{"compound": "MgO", "system": "Sc–B defect pair (ScMg–BMg), in its lowest form at each charge", "method": "r²SCAN", "remark": "the supercell may bias an open shell's anisotropy; not checked against measurements", "(dE_f/dε_∥)_min over orientations, (001) biaxial strain, tension positive, q = +1, EF = E_VBM [meV/%]": -91, "max. slope of formation energy vs. (001) biaxial tensile strain across orientational variants of the defect, q = +1, EF = VBM [meV/%]": -71, "rate of change of the formation energy with uniaxial-stress tensile strain along [110], q = +1, Fermi energy at the valence band edge, lowest value over orientations [meV/%]": -75, "maximum strain derivative of the defect formation energy over orientations, uniaxial tension along [110], charge state +1, Fermi level at the VBM [meV/%]": -11}